Calculated properties

β-Si3N4(0001) with 6.0 NH2/nm² and 6.0 NH/nm², band of the bend of NH bonded to two Si (the 3rd highest in wavenumber of 3 such; one mode per cell) at the reacting site after the step N-H* + SiMe3Cl → N-SiMe2Cl* + CH4, cell area 1.5 nm²
functional: r²SCAN+rVV10
remark: not checked against measurements; the product may have lower forms
infrared intensity per cell for polarization perpendicular to the surface: 0.0 km/mol

amorphous ternary oxide containing indium and gallium in a mole ratio of 1 to 2, O atom (bonded to 2 In and 1 Ga; 2.57 Å from the defect) at an O vacancy holding one H (charge +1; as H on metal; the missing O was bonded to 1 In and 3 Ga; nearest metals Ga at 1.9 Å, Ga at 1.9 Å, Ga at 2.2 Å, In at 2.3 Å and Ga at 3.4 Å)
functional: LAK on r²SCAN geometries
remark: such values missed their lab check; a learned potential made the glass
C_Q (e²qQ/h) of ¹⁷O: -3.90 MHz

thermal ALD of NiSi on Ni/Si-terminated NiSi(010) (axes b < a < c) from Ni(iPr-amd)2, then SiH4, doses: 10 Pa for 2 s then 100 Pa for 10 s, with 5 s purges, iPr-amd: N,N'-diisopropylacetamidinate
functional: a mean-field microkinetic model on optB88-vdW//rev-vdW-DF2 (worse than guessing on published processes)
remark: this model missed its lab check; growth from the precursor alone may be false; the precursor already loosens a ligand as it lands; the model has no sink for the precursor's carbon, so any that stays limits growth; saturation is unsure, as dense layers rebuild the surface; no growth of NiSi, with solid C favoured; that may be false, as this functional puts deposition too far uphill
net per-cycle Ni growth at 200 °C: 0.00 atoms/nm²
net per-cycle Si growth at 200 °C: 0.00 atoms/nm²

H–Si(110) (one Si–H bond per top-layer atom), reacted hexafluoroacetylacetone (enol) (turned into C5H3F6O2 (with H from the slab, on Si)), adsorption density 0.80 nm⁻²
functional: r²SCAN on r²SCAN+rVV10 geometries
remark: other products may be lower
E_vac(with adsorbate) − E_vac(without adsorbate): 0.47 eV

surface reaction MoCl4_ads + Si_ads → MoCl3_ads + SiCl_ads on Si-terminated Mo5Si3(110)
functional: RPBE//rev-vdW-DF2
remark: a bond is so stretched that an adsorbate may be little more than its pieces; the barrier may be far too high, as the path may not begin at the reactant's lowest pose; the path may not begin at the reactant's pose
energy barrier measured from the isolated adsorbed reactants: 0.74 eV

the reaction HfH(cyclo[CCHCHCHCH])(NH)* → Hf(cyclo[CCHCHCHCH])(NH)* + H* on Hf/N-terminated HfN(100)
functional: rev-vdW-DF2
remark: this method puts whole depositions too far uphill
reaction energy for separately adsorbed reactants and products: 0.96 eV

clean amorphous HfO2 surface, C atom (in C2H5O; bonded to 3 H and C) of reacted EtOH (split into C2H5O (on Hf) and H (on O)), adsorption density 0.84 nm⁻²
functional: HSE06 ΔSCF on r²SCAN+rVV10 geometries
remark: its lab check passed, but had no case like this; one small patch, and a learned potential made the glass; other products may be lower
BE(C 1s) relative to E_vac of the surface prior to adsorption (single-line experimental calibration): 290.24 eV

amorphous SrTiO3 network, reaction Sr-O + H2 → Sr-H + H-O of one molecule with one Sr-O bond, at one 2.55 Å bond picked for a low transition state, with the attacked Sr bonded to 8 O, and the leaving O to 2 Ti and 2 Sr at angles of 99°, 118° and 155° to the bond, before the molecule comes
functional: r²SCAN+rVV10
remark: a learned potential made the glass
atoms-in-molecules (AIM) charge on the Sr undergoing attack: 1.65 e
Bader effective charge of the departing O atom: -1.32 e

RuCl4* → RuCl3* + Cl* on Al-terminated RuAl(100) with 14.9 Al/nm² preadsorbed, surface cell area 1.07 nm²
functional: harmonic transition-state theory on r²SCAN+rVV10//rev-vdW-DF2
remark: the same calculation in rev-vdW-DF2 missed its lab check on clean surfaces' barriers; an adsorbed state may be short-lived; the saddle has no imaginary mode on a rigid slab; the layer is metastable; the saddle is mainly another motion than the bond's breaking; may be too fast, as any rise to the separated fragments isn't counted; may be bound too weakly, as this method favours another spin
log10 k_fwd (s⁻¹) at 200 °C: 11.3
log10 k_fwd (s⁻¹) at 300 °C: 11.5
log10 k_fwd (s⁻¹) at 400 °C: 11.7

rutile germanium oxide, O monovacancy (VO), total magnetic moment 1 μB for q = +1 and 0 μB for q = 0
functional: HISS
remark: one charge is never the lowest (negative U); this method missed its lab check
trap level E_t − E_v (+/0): 3.31 eV
donor ionization energy (+/0): 1.73 eV

clean aluminum (111) surface, ordered monolayer of the phosphonic acid C10H6F17O3P (R-PO(OH)2 → RPO3H* + ½ H2, R = 1H,1H,2H,2H-perfluorodecyl), 2.9 molecules/nm², 1 per cell
functional: rev-vdW-DF2
remark: not checked against measurements; a thicker slab binds a little more weakly
reaction energy per molecule relative to the uncoated surface and gas-phase molecules (negative = favorable): -3.12 eV
ΔE_rxn per unit area (vs uncoated surface + gas, negative if exothermic): -9.1 eV/nm²

cubic rocksalt (B1) AlN with gallium and yttrium substituting 8.33% and 8.33% of the cations, respectively, stress-free, Al40Ga4Y4N48 SQS supercell, one configuration
functional: PBEsol
remark: not checked against measurements
cell length a: 4.154 Å

bare β-Ga2O3(010), ordered monolayer of the carboxylic acid C9H18O2 (R-COOH → RCOO* + H*, R = octyl, H* on a surface anion), 4.37 molecules per nm², 3 per cell
functional: r²SCAN+rVV10 on rev-vdW-DF2 geometries
remark: not checked against measurements; the uncoated surface has a lower, rebuilt form
reaction energy per molecule relative to the uncoated surface and gas-phase molecules (negative = favorable): -3.23 eV

perovskite (CaTiO3)_8 cell with La occupying 1 and Na occupying 1 of the Ca positions, lowest-energy configuration found, zero stress, space group Pm, pseudocubic axes with a ≤ b ≤ c
functional: PBEsol
remark: the same calculation in PBEsol on the r2SCAN+rVV10 structure missed its lab check
optical dielectric constant along the a axis: 6.25
b-axis optical permittivity: 6.12
clamped-ion dielectric constant in the c direction: 6.08

initially bare Mo(110), then modified (added S: 1.2 per nm²), recoil ejection of S from the surface, kick along the outward normal to the S atom, which has 4 S-Mo bonds to the surface and is outermost, 0.84 nm² cell at 0 K
functional: RPBE on r²SCAN geometries
remark: the same calculation in r2SCAN missed its lab check on differences between elements' cohesive energies
energy required to fully detach neutral S without re-optimisation of any atomic positions: 5.76 eV

amorphous indium gallium zinc oxide with an atomic ratio of In:Ga:Zn = 1:4:1, Ga atom (bonded to 5 O; 3.86 Å from the defect) at an O vacancy (charge +2; the missing O was bonded to 3 Ga; nearest metals Ga at 1.6 Å, Ga at 2.3 Å, Ga at 3.0 Å, Ga at 3.2 Å and Ga at 3.3 Å)
functional: LAK on r²SCAN geometries
remark: such values missed their lab check; a learned potential made the glass; includes a lasting rearrangement of the glass
⁷¹Ga quadrupolar coupling constant C_Q: 22.6 MHz

amorphous ternary oxide containing indium and zinc in a mole ratio of 5 to 1, In atom (bonded to 5 O at 2.04 to 2.23 Å) (the higher in coupling of 2 such), defect-free, melt-quenched sample 5
functional: r2SCAN
remark: such values missed their lab check, which had only other elements; a learned potential made the glass
indium-115 quadrupolar coupling C_Q: 132 MHz
asymmetry parameter of the nuclear quadrupole interaction: 0.42

intermediate of the gas-phase ligand exchange TaCp(CO)4 + AlCl3 → TaCl(CO)4 + AlCpCl2, singlet state, old and new bonds both present
functional: PW6B95-D3(BJ)//ωB97X-D3(BJ)
remark: not checked against measurements
enthalpy relative to the separated reactants at 298 K: 7.3 kJ mol⁻¹

bilayer model 2 of a-SiO2 on top of a-InGaZnO4, O atom (bonded to 2 Si at 1.62 to 1.64 Å and 1 In at 2.48 Å; 5.0 Å from the defect's centre; 0.5 Å into the amorphous SiO2 from the interface) at an O vacancy (charge 0; 2.9 Å into the amorphous SiO2 from the interface) in a stack
functional: HSE06 ΔSCF
remark: atoms' shifts narrowly missed their lab check; one small model of the interface; includes a wider rearrangement of the stack; atoms move off their sites; the carrier is trapped on other atoms nearby; not converged with the cell's size
E_B(O 1s, with defect) − E_B(O 1s, same atom without defect): 1.79 eV

surface-hydroxylated (0001) α-Al2O3 (areal density of bridging OH = 15.3 nm⁻²), C atom (in C4H10O2Sb; bonded to 2 H, O and C; one of 2 alike) of the adsorbed product of the step O-H* + Sb(OEt)3 → O-Sb(OEt)2* + EtOH, adsorption density 0.73 nm⁻²
functional: r²SCAN on r²SCAN+rVV10 geometries
remark: the product may have lower forms
initial-state Bader charge of C (no core hole): 0.51 e
max–min spread in initial-state C 1s chemical shifts among like atoms: 0.29 eV

bare Ag(111), ordered monolayer of the phosphonic acid C11H25O4P (R-PO(OH)2 → RPO3H* + ½ H2, R = 11-hydroxyundecyl), 4.63 molecules per nm², 1 per cell
functional: rev-vdW-DF2
remark: this kind of calculation missed its lab check; such changes were mostly too negative
work-function modification Δϕ due to the coating: -0.30 eV

the gas-phase protolysis SiF2(CH3)2 + HF → SiF3CH3 + CH4
functional: ωB97X-D3(BJ)
entropy of activation at 298 K with respect to the free reactants (singlet channel, 1 bar standard state): -143.8 J/(mol K)
ΔE_ZPE (singlet TS minus separated reactants): 0.8 kJ mol⁻¹

tetragonal moly disilicide (MoSi2) [I4/mmm], Ca diffusion via vacancies, Si-site substitutional–vacancy pair, vacancy also on the Si site
functional: r2SCAN
remark: not checked against measurements; activation energies built on it missed their lab check
migration barrier within the (001) plane: 1.32 eV
upper-bound activation energy for migration in three dimensions: 2.28 eV
E_saddle,max (solute hops) − E_min (solute–vacancy pair): 0.45 eV

reaction [Al(N(CH3)2)3]2(g) + 1/2 [NiCl2]2(g) → Ni(s) + 2 Al(N(CH3)2)2Cl(g) + 2 CH3NCH2(g) + H2(g)
functional: rev-vdW-DF2
remark: this method missed its lab check, putting depositions too far uphill
E_elec(products) − E_elec(reactants): 1.64 eV
Gibbs free energy of reaction at 200 °C and 1 bar partial pressure of each gas: -1.48 eV
Gibbs free energy of reaction at 300 °C and 1 bar partial pressure of each gas: -2.05 eV
Gibbs free energy of reaction at 400 °C and 1 bar partial pressure of each gas: -2.61 eV

amorphous ternary oxide containing gallium and zinc in a mole ratio of 1 to 5, O atom (bonded to 1 Ga and 2 Zn; 3.12 Å from the defect) at an O vacancy (charge +2; the missing O was bonded to 1 Ga and 3 Zn; nearest metals Ga at 2.0 Å, Zn at 2.1 Å, Zn at 2.6 Å, Zn at 2.7 Å and Ga at 3.2 Å)
functional: r2SCAN
remark: such values missed their lab check; a learned potential made the glass; the sign means little, as η is near 1
C_Q (e²qQ/h) of ¹⁷O: 2.70 MHz
asymmetry parameter of the nuclear quadrupole interaction: 0.94

Al4Sb3As [P-43m], Co on Al's site, an ordered alloy, with the pure elements as reservoirs
functional: rev-vdW-DF2 with HSE06 band edges
remark: not checked against measurements
defect formation energy at mid-gap: 2.06 eV
thermodynamically stable charge state at E_F = E_VBM + E_g/2: -1 e

zircon (ZrSiO4), interstitial Ru (Ru_i)
functional: r2SCAN
distance between Ru and its nearest neighbor O in the +5 charge state: 1.81 Å
distance between Ru and its nearest neighbor O in the +4 charge state: 1.97 Å
distance between Ru and its nearest neighbor O in the +3 charge state: 2.01 Å
distance between Ru and its nearest neighbor O in the +2 charge state: 2.05 Å
distance between Ru and its nearest neighbor O in the +1 charge state: 2.06 Å
distance between Ru and its nearest neighbor O in the 0 charge state: 2.03 Å

reactant complex of the gas-phase ligand exchange Al(CH3)2Cl + Si(CH3)3(N(CH3)2) → Al(N(CH3)2)(CH3)2 + SiCl(CH3)3, singlet spin state
functional: r²SCAN-D4//ωB97X-D3(BJ)
remark: not checked against measurements
enthalpy relative to the separated reactants at 298 K: -117.3 kJ mol⁻¹

cubic Ga3AlP4 (gallium aluminum phosphide) [P-43m], substitutional Ta on the Ga site (TaGa), ordered alloy
functional: r2SCAN
remark: this charge state isn't settled
distance between Ta and its nearest neighbor P in the -1 charge state: 2.42 Å
distance of the Ta atom from the lattice site, charge -1: 0.01 Å

surface-hydroxylated anatase TiO2(001) (4.7 OH_t/nm²), C atom (in C4H8O; bonded to 2 H and 2 C; one of 2 alike) of reacted butanal (turned into C4H9O2 (with OH from the slab, on Ti)), adsorption density 0.78 nm⁻²
functional: r²SCAN ΔSCF on r²SCAN+rVV10 geometries
remark: the real surface's full reconstruction is left out; other products may be lower
BE(C 1s) relative to E_vac of the surface prior to adsorption (single-line experimental calibration): 290.03 eV

amorphous Ga-Zn oxide (Ga:Zn = 1:2), O atom (neighbours Ga at 1.86 Å (which has 4 O), Zn at 2.02 Å (3 O), Zn at 2.03 Å (5 O), Zn at 2.15 Å (4 O); 2.67 Å from the defect) at an O vacancy (charge 0; the missing O was bonded to 1 Ga and 3 Zn; nearest metals Zn at 1.5 Å, Ga at 1.7 Å, Zn at 2.2 Å, Zn at 2.2 Å and Zn at 3.3 Å)
functional: r²SCAN with a full core hole
remark: such values missed their lab check; a learned potential made the glass
oxygen K-edge absorption threshold shift ΔE relative to the same atom in the absence of the defect: -0.63 eV
centre-of-gravity shift of the O K-edge absorption spectrum with respect to the same atom in the defect-free cell: -0.11 eV

trigonal ditantalum carbide (Ta2C) [P-3m1], Hf diffusion via vacancies, Ta-site substitutional–vacancy pair, vacancy also on the Ta site
functional: r2SCAN
remark: not checked against measurements
binding energy of the solute–vacancy pair (positive values mean binding): 0.15 eV